{"compound": "ZrO2(001) (tetragonal zirconia type) covered by Cu(001)", "method": "r2SCAN+rVV10", "film–substrate separation [Å]": 1.79}